DFT results

MoSSe/HfS2 vdW heterojunction by r2SCAN+rVV10 with HSE06 band edges (remark: this method failed a lab check: barrier for holes) → VBO (HfS2 relative to MoSSe) -1.26 eV
R-3m CaCN2(01-12)/Fm-3m LiCl(100) by r2SCAN+rVV10 with HSE06 band edges → VBO (CaCN2 relative to LiCl) 1.60 eV, CBO (CaCN2 relative to LiCl) -1.44 eV
Ca(OH)2/ZrSSe vdW heterojunction by HSE06 with r2SCAN's spin-orbit shift → calculated energy gap of ZrSSe 1.38 eV, calculated energy gap of Ca(OH)2 5.13 eV
C2/m MgV2O6(001) covered by P-6m2 MoP(10-10) by r2SCAN+rVV10 → minimum distance across the interface d_min 1.60 angstrom, interface dipole 0.501 eV
TiGe2 on Ge(001) by r2SCAN with HSE06 band edges → electron barrier height 0.609 eV, hole barrier height 0.0434 eV
Fm-3m PbTe(100) on Cmce Ba5Sb4(100) by r2SCAN+rVV10 → work of separation per unit area 0.743 J/m^2, minimum distance across the interface d_min 2.95 angstrom, interface dipole 0.0250 eV
ScNiP [Pnma], species: Al, start: crystal by DFT (r2SCAN) → energy liberated by reaction with solid Al 0.90 eV per Al atom, first-step aluminum uptake by weight of starting material 20.0 %
P31c Si3N4(10-10) covered by P2_1/c Pt5Se4(001) by r2SCAN+rVV10 (remark: this method failed a lab check: work of separation) → work of separation per unit area 1.28 J/m^2